Calculated properties

HSE06//r²SCAN+rVV10 gives the reaction HI(g) → I(surface) + 1/2 H2(g) on InP(110) + 2.7 I/nm² (adsorbed on the bare surface) (lateral cell area of 1.47 nm²) (remark: r2SCAN+rVV10 missed its lab check on metals; a rebuilt layer, which a real surface needn't reach) an average ΔE of reaction over the coverage range from zero to the present coverage of -1.10 eV.